When Al6N5P in P31m, no. 157 is calculated with DD-PBE0, the theoretical band gap is 4.61 eV.
We ran PBEsol on Ti2GeSi3 in P4/mmm, no. 123 (fixed W2GeSi3 cell) and found that its theoretical band gap is 0.00 eV.
We ran BLYP on WC-type HfS in P-6m2 (+1.2% biaxial strain in the (11-20) plane) and found that its density of states within about 0.2 eV of the Fermi energy is 0.076 states/eV per atom, its E_strained − E_unstrained is 3.870 meV atom⁻¹ and its direction-averaged in-plane stress σ_ip (positive for tension) is 2.885 GPa.
We ran PBEsol on MoV6 in R-3, no. 148 ((0001) plane strained biaxially by -1.5%) and found that its mean atomic volume is 13.2 A^3/atom.
We ran PET-OMat-S (machine-learned potential) on orthorhombic PbCsBr3 in Pnma, no. 62 (+1.6% strain applied along the [001] axis) and found that its E_strained − E_unstrained is 0.360 meV atom⁻¹ and its tension-positive uniaxial stress is 0.176 GPa.
When MoTaN2 in Cmc2_1, no. 36 is calculated with LDA, the density of states within about 0.2 eV of the Fermi energy is 0.429 states/eV per atom.
We ran PET-OMat-S (machine-learned potential) on Cu2B2S3Se in C2, no. 5 and found that its E_form is -0.28 eV atom⁻¹.
When Bi2CuBa2Li in P-6m2, no. 187 is calculated with PBEsol, the lowest q = 0 optical phonon frequency ν_opt (minus sign if imaginary) is 53.36 cm^-1.